Computed values

1. CoSi (F-43m, No. 216): TPSS (remark: doubtful: it includes the strain energy of another functional's geometry) structural energy difference relative to the P213 form 1143 meV/atom
2. RuSi (F-43m, No. 216): DFT (PBEsol) structural energy difference relative to the P213 form 1072 meV/atom
3. NiSi (Pmmn, No. 59): DFT-LDA (remark: doubtful: it includes the strain energy of another functional's geometry) structural energy difference relative to the P213 form -48.10 meV/atom